According to MS2, K$_{3}$Na$_{3}$Cd$_{3}$Sn$_{2}$PbS$_{12}$ (#5) (remark: doubtful: it includes the strain energy of another functional's geometry) has an energy of mixing ΔE$_{mix}$ (reference states: KNaCdSnS$_{4}$ and KNaCdPbS$_{4}$, both in space group I-4) of 0.099 meV/atom.